Simulation summary

HSE06 predicts that Ag2ZnGeTeS3 in Cm has a complexity factor of the holes in HSE06 of 6.5, a hole mass in HSE06, in the lightest direction of 0.33 mₑ, a hole mass in HSE06, in the heaviest direction of 10.72 mₑ, a least vertical distance from the holes' band to the next, near its edge, in HSE06 of 0.46 eV, an assured complexity factor of the holes in HSE06 of 5.4 and an assured density-of-states mass of the holes in HSE06 of 2.46 mₑ. HSE06 gives ordered AgAlTe1.5S0.5 in C2 a complexity factor of the holes in HSE06 of 1.1, a hole mass in HSE06, in the lightest direction of 0.28 mₑ, a hole mass in HSE06, in the heaviest direction of 1.40 mₑ, a least vertical distance from the holes' band to the next, near its edge, in HSE06 of 0.13 eV, an assured complexity factor of the holes in HSE06 of 1.1 and an assured density-of-states mass of the holes in HSE06 of 0.56 mₑ. HSE06 predicts that MgGa2SiN4 in I-42m has a complexity factor of the holes in HSE06 of 1.9, a hole mass in HSE06, in the lightest direction of 0.79 mₑ, a hole mass in HSE06, in the heaviest direction of 1.56 mₑ, a least vertical distance from the holes' band to the next, near its edge, in HSE06 of 0.06 eV, an assured complexity factor of the holes in HSE06 of 1.8 and an assured density-of-states mass of the holes in HSE06 of 1.73 mₑ. HSE06 gives Ag2ZnSiS4 in Pc a complexity factor of the holes in HSE06 of 0.9, a hole mass in HSE06, in the lightest direction of 0.87 mₑ, a hole mass in HSE06, in the heaviest direction of 1.55 mₑ, a least vertical distance from the holes' band to the next, near its edge, in HSE06 of 0.04 eV, an assured complexity factor of the holes in HSE06 of 0.9 and an assured density-of-states mass of the holes in HSE06 of 0.99 mₑ. HSE06 gives cubic gallium arsenide a complexity factor of the holes in HSE06 of 2.0, a hole mass in HSE06, in the lightest direction of 0.38 mₑ, a hole mass in HSE06, in the heaviest direction of 0.38 mₑ, a least vertical distance from the holes' band to the next, near its edge, in HSE06 of 0.00 eV, an assured complexity factor of the holes in HSE06 of 2.0 and an assured density-of-states mass of the holes in HSE06 of 0.60 mₑ. HSE06 gives SrLaCuSe3 in Pnma a complexity factor of the holes in HSE06 of 0.9, a hole mass in HSE06, in the lightest direction of 0.62 mₑ, a hole mass in HSE06, in the heaviest direction of 1.53 mₑ, a least vertical distance from the holes' band to the next, near its edge, in HSE06 of 0.05 eV, an assured complexity factor of the holes in HSE06 of 0.9 and an assured density-of-states mass of the holes in HSE06 of 0.87 mₑ. HSE06 gives wurtzite-stannite Cu2HgSiS4 a complexity factor of the holes in HSE06 of 1.2, a hole mass in HSE06, in the lightest direction of 0.58 mₑ, a hole mass in HSE06, in the heaviest direction of 2.00 mₑ, a least vertical distance from the holes' band to the next, near its edge, in HSE06 of 0.10 eV, an assured complexity factor of the holes in HSE06 of 1.1 and an assured density-of-states mass of the holes in HSE06 of 1.01 mₑ. HSE06 gives ordered In0.25Ga0.75N in Pmn21 a complexity factor of the holes in HSE06 of 1.3, a hole mass in HSE06, in the lightest direction of 0.90 mₑ, a hole mass in HSE06, in the heaviest direction of 1.86 mₑ, a least vertical distance from the holes' band to the next, near its edge, in HSE06 of 0.01 eV, an assured complexity factor of the holes in HSE06 of 1.3 and an assured density-of-states mass of the holes in HSE06 of 1.55 mₑ.